At the rev-vdW-DF2//r²SCAN+rVV10 level, the reaction O-H* + Ge2H6 → O-GeH2(GeH3)* + H2 on dehydrated surface of amorphous SiO2 bearing strained, exposed Si centers and 1.4 free OH groups per square nanometer (simulation cell cross-section 1.45 nm²) (remark: not checked against measurements; one patch of a glass that a learned potential made; the slab has a lower form) shows a reaction energy (from the separated reactants to the adsorbed products) of -0.53 eV, a reaction energy (from the separated reactants to the separated products) of -0.46 eV and a desorption energy of the gaseous product of 0.06 eV.
According to RPBE//rev-vdW-DF2, the formation of 2 carbon adatoms from surface-bound C2 on the Si-terminated (111) facet of CoSi2 (remark: not checked against measurements; the surface itself rearranges) has a reaction energy (each species adsorbed separately) of 1.79 eV.
According to ωB97M-V//r²SCAN+rVV10, the reaction SbH3(g) → SbH2* + H* (dissociative adsorption) at neighbouring atoms of two dimers in one row (bare Si and bare Si) on otherwise H-saturated Si(001)(2×1) (periodic surface cell, 2.36 nm²) (remark: not checked against measurements) has a reaction energy (from the separated reactants to the product) of -3.21 eV.
At the r²SCAN+rVV10//rev-vdW-DF2 level, decomposition of adsorbed CCCHCHCHCC to adsorbed CHCHCC and adsorbed CHCC on the Mo(110) surface (remark: not checked against measurements) shows a reaction energy (each species adsorbed separately) of -0.24 eV.
According to r²SCAN+rVV10, the reaction Zn-O + H2O → Zn-OH + H-O of one molecule with one Zn-O bond in glassy Zn2SiO4 (mean value for 3 representative bonds) (remark: this method missed its lab check on reaction energies; a learned potential made the glass; the search is unsure in glasses with a metal; many such bonds gave no path; at some sites the attacked bond doesn't fully break; at some sites it includes a lasting rearrangement of the glass) has a reaction energy (from the free gas and the empty glass, negative if favourable) of 0.26 eV.
At the RPBE//rev-vdW-DF2 level, *W(OH) → *W + *OH on W(110) (remark: this method puts whole depositions too far uphill) shows a reaction energy (each species adsorbed separately) of 0.48 eV.
According to optB88-vdW//rev-vdW-DF2, the reaction Mo((CH3)3CN)2* → Mo((CH3)3CN)* + (CH3)3CN* on Si-terminated tetragonal MoSi2(112) (remark: this method puts whole depositions too far uphill) has a reaction energy (each species adsorbed separately) of -0.14 eV.
According to RPBE//rev-vdW-DF2, the decomposition of chemisorbed or physisorbed CHNC(CH3)NC to surface-bound CNC(CH3)NC and H on Co/Si-terminated CoSi(100) (remark: not checked against measurements) has a reaction energy (each species adsorbed separately) of 0.12 eV.
At the r²SCAN+rVV10//rev-vdW-DF2 level, the ligand-loss step on Al/Sc-terminated Al3Sc(111) (Sc(CH3C(CH2)CH3)Cl2* → ScCl2* + CH3C(CH2)CH3*) (remark: this method puts whole depositions too far uphill) shows a reaction energy (each species adsorbed separately) of 0.46 eV.
At the optB88-vdW//rev-vdW-DF2 level, the reaction CH2N* → CH2* + N* on Ru(10-11) (remark: not checked against measurements) shows a reaction energy (each species adsorbed separately) of -0.39 eV.
According to rev-vdW-DF2//r²SCAN+rVV10, the etch step *PtF + *F → PtF2(g) (the Pt is an adatom, and takes F from the terrace) on Pt(111) + 3.7 F nm⁻² (terrace) (1.07 nm^2 surface supercell) (remark: not checked against measurements; its electronic state is in doubt) has a reaction energy (to the adsorbed product in its lowest form found) of -0.26 eV.
According to RPBE//rev-vdW-DF2, *Mo(NH3)(CO)3 → *Mo(NH3)(CO)2 + *CO on β-Mo2N(001) (Mo/N-terminated) (remark: this method puts whole depositions too far uphill; the surface itself rearranges) has a reaction energy (each species adsorbed separately) of -0.55 eV.
At the optB88-vdW//rev-vdW-DF2 level, the reaction SiI3N(C(CH3)(NCH3))(CH3)* → SiI2N(C(CH3)(NCH3))(CH3)* + I* on Si-terminated NiSi2(111) (remark: not checked against measurements; a lower, chelated state may have been missed) shows a reaction energy (each species adsorbed separately) of -1.55 eV.
According to optB88-vdW//rev-vdW-DF2, the dissociation of Al(N(CH3)2)(CH3)2* into Al(CH3)2* and N(CH3)2* on Al-terminated Al3Ta(110) (remark: this method puts whole depositions too far uphill) has a reaction energy (each species adsorbed separately) of 0.41 eV.
At the r²SCAN on r²SCAN+rVV10 geometries level, the reaction Al-O + NH3 → Al-NH2 + H-O of one molecule with one Al-O bond in glassy Al2O3 (attack at the Al of one AlO5 unit, 1.82 Å bond taken as typical, leaving O shared by 3 Al at 118° and 132° to this bond) (remark: the same calculation in r2SCAN+rVV10 missed its lab check on reaction energies; a learned potential made the glass; other bonds change too; the search is unsure in glasses with a metal; the attacked bond doesn't fully break) shows a reaction energy (from the free gas and the empty glass, negative if favourable) of 2.02 eV.
According to ωB97M-V//r²SCAN+rVV10, the ligand transfer F* + Sn(acac)2 → acac* + SnF(acac), which hands acac to the added Al atom (originally bonded to 5 F) on alpha-AlF3 (01-12) slab with one surplus AlF3 formula unit on the surface (1.92 nm^2 surface supercell) (remark: not checked against measurements; the product has a lower form) has a reaction energy (from the separated reactants to the separated products) of -0.50 eV and a desorption energy of the gaseous product of 1.65 eV.
According to rev-vdW-DF2//r²SCAN+rVV10, the reaction MoCl5 → MoCl4* + Cl* at a full inhibitor layer of butanethiol (bound by BuSH + OH* → C4H9S* + H2O; 4.1 per nm²), less one molecule per cell, on a-MoO3 with 4.1 OH/nm² (Mo native oxide model) (simulation cell cross-section 1.46 nm²) (remark: not checked against measurements; a product has no bond to the surface, and might desorb; a surface atom is drawn up, over an unknown barrier; may be too low, as electrons probably enter the slab's coarsely sampled conduction band; one patch of a glass that a learned potential made) has a reaction energy (from the separated reactants to the adsorbed products) of -1.52 eV.
According to r²SCAN+rVV10//rev-vdW-DF2, the elementary step SiI2CH3(ad) → CH3(ad) + SiI2(ad) on TiSi(210) terminated by Si atoms (axis order b < c < a) (remark: not checked against measurements; a bond is so stretched that an adsorbate may be little more than its pieces) has a reaction energy (each species adsorbed separately) of 0.62 eV.
According to RPBE//rev-vdW-DF2, cleavage of hydrogen from surface-bound CH3CH(CH3)O, with CH3C(CH3)O and H both staying adsorbed, on C54-TiSi2(111) terminated by silicon (remark: not checked against measurements) has a reaction energy (each species adsorbed separately) of 0.69 eV.
According to rev-vdW-DF2, the reaction Cu(dmap)* → Cu* + dmap* on Cu(111) (dmap: 1-dimethylamino-2-propoxide) (remark: this method puts whole depositions too far uphill) has a reaction energy (each species adsorbed separately) of 0.28 eV.
At the r²SCAN+rVV10 level, the reaction SiMe3(NEt2) → C7H18NSi* + H* (by C-H scission, on the surface's metal atoms; SiMe3(NEt2) = (diethylamino)trimethylsilane) on clean TiN(100) (simulation cell cross-section 1.16 nm²) (remark: not checked against measurements) shows a reaction energy (from the separated reactants to the adsorbed products, with the surface annealed) of -0.26 eV.
According to ωB97M-V//r²SCAN+rVV10, the etch step *Ga + *OH + HF(g) + H2O(g) → *Ga-F + H2O(g) + H2O(g) (HF turning OH into H2O, with H2O as the proton's relay) on GaN(0001) with 75% of the surface Ga atoms terminated by OH and 25% by H2O (1.05 nm^2 surface supercell) (remark: not checked against measurements; the polar slab has an unscreened field; the surface is metastable, as it has a lower form) has a reaction energy (from the separated reactants to the separated products) of -0.22 eV, a reaction energy (from the separated reactants to the separated products, at the best site found) of -0.31 eV, a reaction energy (from the separated reactants to the adsorbed products, before desorption) of -0.83 eV and a desorption energy of both gaseous products of 0.61 eV.
According to rev-vdW-DF2//r²SCAN+rVV10, the reaction SnCl4(g) → SnCl3* + Cl* (dissociative adsorption; SnCl3 goes to the Ge atom and Cl to the Si atom) at the two atoms of one dimer (bare Si and bare Ge) on otherwise H-saturated Si(001)(2×1) (periodic surface cell, 2.36 nm²) (remark: not checked against measurements) has a reaction energy (from the separated reactants to the product) of -2.96 eV.
According to r²SCAN+rVV10, the reaction [C4H9S]* + MoO2Cl2 → Cl* + [C4H9S]MoO2Cl* at a full inhibitor layer of butanethiol (bound by BuSH → C4H9S* + ½ H2; 6.1 per nm²), less one molecule per cell, on Co (0001), bare (simulation cell cross-section 1.47 nm²) (remark: not checked against measurements) has a reaction energy (from the separated reactants to the adsorbed products) of -1.98 eV and a reaction energy (from the separated reactants to the separated products) of 0.85 eV.
According to r²SCAN+rVV10//rev-vdW-DF2, the H-transfer step from adsorbed IrH(PF3)4 to the Ir(111) surface, IrH(PF3)4* → Ir(PF3)4* + H* (remark: this method puts whole depositions too far uphill) has a reaction energy (each species adsorbed separately) of -1.90 eV.
According to optB88-vdW//rev-vdW-DF2, CH3NCH2(ads) → CH3NCH(ads) + H(ads) on HfSi(210) (Si termination, b < c < a setting) (remark: not checked against measurements) has a reaction energy (each species adsorbed separately) of 0.06 eV.
At the RPBE//rev-vdW-DF2 level, HF* → F* + H* on Al-terminated Al3Ti(110) (remark: not checked against measurements) shows a reaction energy (each species adsorbed separately) of -1.09 eV.
At the r²SCAN+rVV10//rev-vdW-DF2 level, the reaction NiCl2* + Si* → NiCl* + SiCl* on Ni/Si-terminated NiSi(111) (remark: this method puts whole depositions too far uphill) shows a reaction energy (each species adsorbed separately) of -0.35 eV.
At the r²SCAN+rVV10 level, the reaction Si-N + HF → Si-F + H-N of one molecule with one Si-N bond in amorphous Hf2Si2O5N2 (at one 1.68 Å bond picked as typical, with the attacked Si bonded to 3 O and 1 N, and the leaving N to 2 Si and 1 Hf at angles of 117° and 121° to the bond) (remark: this method missed its lab check on reaction energies; a learned potential made the glass; other bonds change too; the search is unsure in glasses with a metal; the molecule splits at another bond first) shows a reaction energy (from the free gas and the empty glass, negative if favourable) of -0.68 eV.
At the ωB97M-V//r²SCAN+rVV10 level, the reaction Hf(NMe2)4 → HfC8H24N4(H)* (in which the surface's O-H bond parts, with what it took from the surface in brackets; Hf(NMe2)4 = tetrakis(dimethylamido)hafnium) at a full inhibitor layer of (dimethylamino)trimethylsilane (bound by SiMe3(NMe2) + H* → SiC3H9* + C2H7N; 2.5 per nm²) on amorphous HfO2 with 6.7 OH per nm² (1.19 nm² cell) (remark: not checked against measurements; a product has no bond to the surface, and might desorb; one patch of a glass that a learned potential made) shows a reaction energy (from the separated reactants to the adsorbed products) of -0.91 eV.
At the r²SCAN+rVV10 level, the reaction Si-H* + Hf(NMe2)4 → Si-Hf(NMe2)3* + HNMe2 (Hf(NMe2)4 = tetrakis(dimethylamido)hafnium) on 4H-SiC(0001) surface with each outermost Si atom capped by a single H (simulation cell cross-section 0.98 nm²) (remark: not checked against measurements; on the hexagonally stacked one of this polytype's two terraces) shows a reaction energy (from the separated reactants to the separated products) of 0.38 eV.
At the RPBE//rev-vdW-DF2 level, OH* → H* + O* on Si-terminated NbSi2(10-12) (remark: not checked against measurements; the surface itself rearranges) shows a reaction energy (each species adsorbed separately) of -0.47 eV.